Simulation summary

scandium gallium aluminum nitride (Sc2Ga3AlN6) (space group C2/m, No. 12), P-for-N substitution (next to 2 Al, 1 Ga and 3 Sc), 1/18 substitution by PET-OMAD-S+D3(BJ) (machine-learned potential) -> ΔE_sub 4.11 eV
gamma-MnSe by HSE06 (remark: not the ground state) -> largest local spin magnetic moment μ_spin 4.556 Bohr magnetons
hexagonal perovskite Ba5Nb4O15, vanadium-for-Nb substitution (6-fold site), 1/4 substitution by HSE06 (remark: doubtful: it includes the strain energy of another functional's geometry) -> ΔE_sub 2.23 eV
intermetallic Co2Ni3Al2 (space group C2/m, No. 12) by PBEsol -> net spin moment 0.44 μ_B/atom
intermetallic Ni6AuZn5 (space group P2/m, No. 10), (001) slab, 18.7 Å thick layer by LDA -> calculated bandgap energy 0.00 eV
intermetallic Mn2AlGa5 (space group C222, No. 21) by HISS (remark: doubtful) -> formation energy referenced to the I4/mmm phases of MnAl3 and MnGa3 -2.950 meV per atom
InBi3SSeTe4 (space group Cm, No. 8) by r2SCAN -> conduction-band effective mass 0.28 m0
Hf3SSe2Te3 (space group R3, No. 146) by BEEF-vdW -> calculated bandgap energy 0.00 eV
Au2GeBi2 (space group P-1, No. 2), (010) slab, 18.0 Å thick layer by HSE06 -> calculated bandgap energy 0.00 eV
Ti5In2Bi (space group Fmmm) by r2SCAN+rVV10 -> density of states within about 0.4 eV of the Fermi energy 0.876 states/eV per atom
calcium gallium nitride (Ca4Ga2N) (space group I41/amd, No. 141) by r2SCAN -> lowest zone-centre optic mode frequency (negative when imaginary) 51.07 cm^-1
Li2In2STe3 (space group C2, No. 5), Sb-for-Te substitution (site 1 of 2), 1/12 substitution by r2SCAN -> lattice parameter a 13.47 Å, lattice constant b 6.420 Å, c-axis length 6.233 Å, average distance from the impurity site to the 4 nearest atoms 2.860 Å, volume change per atom 0.112 %